First-principles data

Calculations on P trapped at a vacancy in W in Pm-3n (the lowest of the inequivalent W sites, vacancies in equilibrium, under 1 bar each of PH3 and H2, if no compound forms) with RPBE on rescaled r²SCAN geometries (remark: not checked against measurements) yield a log10 of the phosphorus solubility (atoms per host atom) at 100 °C of -12.1, a log10 of the phosphorus solubility (atoms per host atom) at 400 °C of -6.0 and a log10 of the phosphorus solubility (atoms per host atom) at 800 °C of -3.0.
Calculations on the removal of one surface atom as NbS(g) on S-adsorbed Nb(110) (θ = 19.6 S/nm², initially adsorbate-free surface) (lateral cell area of 0.92 nm²) with r²SCAN+rVV10 (remark: not checked against measurements; a rebuilt layer, which a real surface needn't reach; an upper bound) yield a removal energy of the most easily removed site found, with surface species providing any ligands of 4.25 eV.
Calculations on the reaction of adsorbed Al(C<sub>2</sub>H<sub>5</sub>) with adsorbed H to give adsorbed Al and adsorbed C<sub>2</sub>H<sub>6</sub> on the Al/Ru-terminated (110) surface of RuAl with harmonic transition-state theory on rev-vdW-DF2 (remark: this method missed its lab check on barriers) yield a log10 of the forward rate constant in s⁻¹ at 200 °C, per site at unit coverages of -4.1, a log10 of the forward rate constant in s⁻¹ at 300 °C, per site at unit coverages of -1.1, a log10 of the forward rate constant in s⁻¹ at 400 °C, per site at unit coverages of 1.0 and a log10 k<sub>b</sub> (s⁻¹ per site, unit coverages) at 300 °C of 2.4.
Calculations on a single Pt adatom at a close-packed step of Al(100) with transition-state theory on r²SCAN+rVV10 (remark: this method missed its lab check on barriers; the prefactor is assumed, and may be tenfold off) yield a push-out rate per path for descending the step at 25 °C of 4.5e+06 s⁻¹, a push-out rate per path for descending the step at 100 °C of 6.8e+07 s⁻¹, a push-out rate per path for descending the step at 250 °C of 1.5e+09 s⁻¹ and a push-out rate per path for descending the step at 400 °C of 8.2e+09 s⁻¹.